- RaSiN₂ [Cmce]: r2SCAN+D4 formation energy -1.3 eV per atom
- LiZn₂BO₄ [I4̄]: r²SCAN formation energy -2.1 eV per atom
- MgAl₂O₄ [Imma]: r²SCAN formation energy -3.2 eV per atom; vs experiment: MgAl2O4 (spinel, Fd-3m): formation enthalpy = -2299.3 kJ/mol (298 K)
- Hf₅ZrZn₆ [Cmmm]: r²SCAN formation energy -0.2 eV per atom
- Zr₃O [P321]: r²SCAN formation energy -1.4 eV per atom
- Sc₃MgN [Pm3̄m]: r²SCAN formation energy -0.9 eV per atom
- Hf₃Sn₂S₈ [Pbam]: r2SCAN+rVV10 formation energy -1.4 eV per atom
- TaNbSb [P4/nmm]: r²SCAN formation energy -0.2 eV per atom
- Ca₃Mg₂Se₅ [I4̄]: r2SCAN+rVV10 formation energy -2.0 eV per atom
- AgBiTe₂ [R3̄m]: r2SCAN+rVV10 formation energy -0.2 eV per atom
- MnRhTe [F4̄3m]: r²SCAN formation energy -0.5 eV per atom
- Cs₂Pd₃S₄ [Fmmm]: PBEsol formation energy -0.8 eV per atom
- Hf₂Te [C2/m]: r2SCAN+rVV10 formation energy -0.5 eV per atom
- B₂SO₆ [C2]: r2SCAN+rVV10 formation energy -1.9 eV per atom
- BiNbO₄ [Cc]: r²SCAN formation energy -2.3 eV per atom
- Co₅Ni₂ [C2/m]: r²SCAN formation energy 0.0 eV per atom